Calculated properties

DFT-r2SCAN predicts that the antipolar Pbca phase of Hf₀.₅Zr₀.₅O₂ with La substituted on 6.25% of the cation sites and 1.56% of the O sites vacant for charge compensation (in-plane lattice fixed to the polar phase's (111) plane at -3% biaxial strain, most stable orientation of this phase, one Hf₁₅Zr₁₅La₂O₆₃ special quasirandom structure) (remark: not checked against measurements) has a shortest pseudocubic lattice parameter of 5.000 Å, a pseudocubic lattice parameter b_pc, with a_pc ≤ b_pc ≤ c_pc of 5.066 Å and a largest pseudocubic lattice parameter of 5.228 Å.